First-principles data

hybrid DFT (HSE06) run on Mn2NiTl2O6 (space group R-3, no. 148) finished: max abs(m) in Mn atomic spheres = 2.69 μ_B, max abs(m) in Ni atomic spheres = 1.64 μ_B
r2SCAN+rVV10 run on C2H5Li2NO6S (space group Pna2_1, no. 33) finished: hull distance = 57 meV atom⁻¹, cohesive energy = 4.49 eV per atom, ρ = 2.03 g/cm³
DFT (r2SCAN) run on Y2AlSi (space group Amm2) finished: resistivity–mean free path product along the worst axis = 156 ×10⁻¹⁶ Ω m²
r2SCAN+rVV10 run on Rb4LaNp3Se8 (space group R-3m) finished: ΔHf = -1.87 eV per atom
DFT (r2SCAN) run on Zn4TiHf (space group Pmmm, no. 47) finished: mean combined spin moment of each Ti atom and the polarization it induces = 0.87 μ_B
DFT (r2SCAN) run on PdRhGe (space group F-43m, no. 216) finished: density of states at the Fermi level = 0.42 per eV per atom
DFT (r2SCAN) run on Sr2Pd4AgGe3 (space group P-4m2) finished: ΔHf = -0.64 eV per atom
r2SCAN+rVV10 run on Pr2ErIn3Te6 (space group C2/m) finished: shortest Er–Te bond length = 3.07 Å, shortest Pr–Te bond length = 3.18 Å, shortest In–Te bond length = 3.35 Å
DFT (r2SCAN) run on Y6SiSe5 (space group C2/m) finished: abs. cross section per particle volume (small sphere in water, 400–700 nm) = 19 μm²/μm³, abs. cross section per particle volume (small sphere in water, 700–1350 nm) = 24 μm²/μm³
DFT (r2SCAN) run on Zn2Rh3Fe (space group P4/mmm, no. 123) finished: d ln M/d ln V = 0.37, modulus of hydrostatic compression = 201 GPa
r2SCAN+rVV10 run on V2O5 (space group P2_1/c, no. 14) finished: bulk-to-shear modulus ratio = 1.00, P-wave velocity VP = 4.71 km s⁻¹, transverse speed of sound = 3.08 km s⁻¹, vm = 3.38 km s⁻¹, θD = 437 K, minimum lattice thermal conductivity = 1.1 W m-1 K-1
DFT (r2SCAN) run on NbP3O9 (space group Cc, no. 9) finished: elastic tensor component C46 = 12.5 GPa
DFT (r2SCAN) run on Ru2VP (space group Cmcm, no. 63) finished: ħω_p = 2.51 eV, root-mean-square Fermi velocity = 2.27 ×10⁵ m/s, product of resistivity and mean free path = 20.7 ×10⁻¹⁶ Ω m², ωp,min = 1.63 eV, highest plasma frequency ωp in any direction = 3.41 eV, product of bulk resistivity and mean free path (ρ0λ) along the optimal axis = 12.6 ×10⁻¹⁶ Ω m²
DFT (r2SCAN) run on CdHgMg2S4 (space group I-42m, no. 121) finished: first-order pressure coefficient of the electronic gap = 50.6 meV/GPa, calculated ∂Eg/∂(ln V) = -3.01 eV, calculated hydrostatic deformation potential of the lowest direct gap (dE/d ln V) = -3.01 eV, modulus of hydrostatic compression = 59.4 GPa
hybrid DFT (HSE06) run on ThAsO4Br (space group C2/m, no. 12) finished: calculated bandgap = 4.44 eV
DFT (r2SCAN) run on Ru2ScSr6O12 (space group C2/m, no. 12) finished: mean Bader basin volume V_Bader of Sr = 16.7 Å^3, mean Bader basin volume V_Bader of Sc = 7.8 Å^3, mean Bader basin volume V_Bader of Ru = 9.8 Å^3, mean Bader basin volume V_Bader of O = 14.0 Å^3